Calculations on the reaction Ru(chd)(CO)3* → Ru(CO)3* + chd* on Ru(0001) (chd: 1,3-cyclohexadiene) with RPBE//rev-vdW-DF2 (remark: this method puts whole depositions too far uphill) yield a reaction energy with each species adsorbed separately of -0.31 eV.

With RPBE//rev-vdW-DF2, we obtain for B–N bond scission of BN* to B* + N* over the Al/Co termination of CoAl(110) (remark: not checked against measurements) a reaction energy with each species adsorbed separately of 0.32 eV.

With optB88-vdW//rev-vdW-DF2, we obtain for the reaction CH3NC(CH3)NCH* → CH3NC(CH3)NC* + H* on Rh(111) (remark: not checked against measurements) a reaction energy with each species adsorbed separately of -0.20 eV.

Calculations on the reaction CH3C(CH2)C(CH3)CH3* → dmbd* + H* on Al-terminated RuAl(100) (dmbd: 2,3-dimethylbutadiene) with rev-vdW-DF2 (remark: not checked against measurements) yield a reaction energy with each species adsorbed separately of -0.07 eV.

Calculations on the reaction NH2N* → NH2* + N* on Ir(111) with RPBE//rev-vdW-DF2 (remark: not checked against measurements) yield a reaction energy with each species adsorbed separately of -0.88 eV.

Calculations on the surface reaction cyclo[CH(SiCl3)CHCHCHCH]* → cyclo[CH(SiCl2)CHCHCHCH]* + Cl* over the Si-terminated (10-12) plane of TaSi2 with optB88-vdW//rev-vdW-DF2 (remark: not checked against measurements) yield a reaction energy with each species adsorbed separately of -0.89 eV.

Calculations on the reaction MoO2Cl2 → MoO2Cl* + Cl* at a full inhibitor layer of (dimethylamino)trimethylsilane (bound by SiMe3(NMe2) → SiC3H9* + C2H6N*; 0.8 per nm²) on bare amorphous HfO2 (1.19 nm² cell) with optB88-vdW//r2SCAN+rVV10 (remark: not checked against measurements; one patch of a glass that a learned potential made) yield an E(adsorbed products) − E(separated reactants) of -1.36 eV.

With rev-vdW-DF2//r2SCAN+rVV10, we obtain for the reaction O-H* + Ru(dmbd)(CO)3 → O-Ru(CO)3(dmbd·H)* (Ru(dmbd)(CO)3 = tricarbonyl(2,3-dimethylbutadiene)ruthenium) on amorphous MoO3, OH coverage 4.1 nm⁻² (native MoOx model) (A = 1.46 nm² per cell) (remark: not checked against measurements; a structure isn't fully relaxed; one patch of a glass that a learned potential made) a reaction energy from the separated reactants to the adsorbed products, with the surface annealed of -0.96 eV.